Computed values

* NiPdGeSi [Pmn2$_{1}$, no. 31]: PET-OMat-S (machine-learned potential) (remark: without LO-TO splitting) maximum zone-center phonon frequency (no LO-TO splitting) 327 1/cm
* HfZrV4 [F-43m], Ti substituting for Hf, 1 in 4: r2SCAN meta-GGA ΔE$_{sub}$ 0.15 eV
* Rh$_{5}$ZrSc$_{4}$ [P4/mmm, no. 123], point defect Hf$_\text{Zr}$, 1 in 4: r2SCAN meta-GGA N(E) within ~0.4 eV of E$_{F}$ 0.536 states/eV per atom
* HgZn4S3Te2 [Cm]: DFT (PBEsol) unit cell dimension a 13.32 angstrom, lattice parameter b 4.067 angstrom, unit-cell edge length c 9.929 angstrom
* Bi4Sb2SeTe8, neutral Bi vacancy (next to 2 Se and 4 Te) in a sheet, 30-atom cell, from the pure elements: MS1 (remark: doubtful: it includes the strain energy of another functional's geometry) E$_{f}$ 1.64 eV
* Zn$_{3}$HgS$_{3}$Se [P3m1, no. 156], point defect Au$_\text{Zn}$ (site 6 of 6), 1 in 18: N12 (remark: doubtful: the moment doesn't fit the electron count, so bands are partly filled on this k-mesh) total magnetization of the cell 0.577 Bohr magnetons, maximum local spin moment 0.147 Bohr magnetons
* Pt$_{8}$Y$_{3}$Ca [P3m1, no. 156], point defect Y$_\text{Pt}^{×}$ (site 4 of 4), 36-atom cell, from the pure elements: r2SCAN+rVV10+SOC (remark: doubtful: it includes the strain energy of another functional's geometry) E$_{f}$ 0.95 eV
* LaCo2SiP [I4mm]: r2SCAN meta-GGA E$_{f}$ -0.85 eV/atom
* Ag$_{2}$SbBS$_{4}$ [Pmn2$_{1}$, no. 31], point defect S$_\text{Sb}^{×}$, 32-atom cell: HSE06 hybrid DFT calculated largest spacing between adjacent energy levels near the Fermi level 1.741 eV, calculated HOMO-LUMO energy gap ΔE$_{HL}$ 0.000 eV
* W$_{5}$V$_{4}$ [I4/mmm, no. 139], point defect W$_\text{V}^{×}$, 27-atom cell: DFT-LDA N(E) within ~0.4 eV of E$_{F}$ 0.721 states/eV per atom
* RbLiZnSe2 [I-4m2], neutral Zn vacancy, 25-atom cell: r2SCAN meta-GGA total magnetization of the cell 2 Bohr magnetons, maximum local spin moment 0.168 Bohr magnetons
* GdCuO3 [Pnma], (100) surface, 6.2 Å film: HSE06 hybrid DFT electron affinity 5.14 eV
* MgIn2 [P-62m], (10-10) surface, 14.5 Å film: r2SCAN meta-GGA (remark: doubtful) N(E) within ~0.2 eV of E$_{F}$ 0.474 states/eV per atom
* BeCN$_{2}$(110) surface [I$\bar{4}$2d, no. 122], 10.9 Å film: DFT (PBEsol) specific surface energy 0.31 J/m2
* W3B2 [P4/mbm], (101) surface, 7.0 Å film: HSE06 hybrid DFT workfunction 4.27 eV
* NiPd$_{3}$Sb$_{8}$ [R$\bar{3}$, no. 148], point defect Sb$_\text{i}^{×}$, 24-atom cell: r2SCAN+SOC N(E) within ~0.4 eV of E$_{F}$ 0.378 states/eV per atom
* RhMoNbTa [F$\bar{4}$3m, no. 216], point defect Au$_\text{Rh}$, 1 in 8: MS-B86bl (remark: doubtful: it includes the strain energy of another functional's geometry) ΔE$_{sub}$ 1.17 eV
* AlTi$_{2}$C MAX phase, point defect Sb$_\text{Ti}$, 1 in 16: BEEF-vdW N(E) within ~0.4 eV of E$_{F}$ 0.423 states/eV per atom
* AlPdMg$_{3}$ [Pmmn, no. 59]: r2SCAN meta-GGA density 3.559 g/cm³, mean nearest-neighbour distance 2.595 angstrom, unit cell dimension a 4.556 angstrom, lattice parameter b 7.934 angstrom, unit-cell edge length c 5.325 angstrom, mean separation ⟨d⟩ between aluminum and its 10 closest neighbors 2.882 angstrom
* MoWNbTa, (110) slab, about 9 Å thick, with Ru for the outermost Mo: WC N(E) within ~0.2 eV of E$_{F}$ 0.805 states/eV per atom
* MoSiGe [P3212]: optB86b-vdW E$_{f}$ -0.25 eV/atom
* Ge$_{3}$Si [Cmcm, no. 63], point defect Ga$_\text{Ge}$ (next to 4 Ge), 1 in 24: r2SCAN meta-GGA unit cell dimension a 7.946 angstrom, lattice parameter b 11.24 angstrom, unit-cell edge length c 3.954 angstrom, average distance from the dopant site to its 4 nearest neighbors 2.417 angstrom, lattice volume change on a per-atom basis 0.060 %
* Co$_{9}$Nb$_{2}$Ta, (0001) slab, about 12 Å thick (on the ordered crystal's own axes), with Pt for the outermost Co: SCAN+rVV10 calculated bandgap energy 0.00 eV
* IrPt [I41/amd], (001) surface, 11.6 Å film: optPBE-vdW workfunction 5.84 eV